## tetragonal V$_{15}$MoFe$_4$ (space group No. 123)
DFT (r2SCAN) results
V 3d projected DOS at the Fermi level (states/eV per V atom): 0.87
Mo 4d projected DOS at the Fermi level (states/eV per Mo atom): 0.45
Fe 3d projected DOS at the Fermi level (states/eV per Fe atom): 0.48